DFT results

amorphous InGaZnO4 of low density (5.24 g/cm³), O atom (bonded to 1 In, 1 Ga and 2 Zn; 3.01 Å from the defect) at an O vacancy holding one H (charge +1; as H on metal; the missing O was bonded to 1 Ga and 2 Zn; nearest metals Ga at 1.9 Å, Zn at 2.1 Å, Zn at 2.2 Å, Zn at 3.0 Å and Ga at 3.0 Å) by LAK on r2SCAN geometries (remark: such values missed their lab check; a learned potential made the glass; includes a lasting rearrangement of the glass) -> C_Q (e²qQ/h) of ¹⁷O -1.71 MHz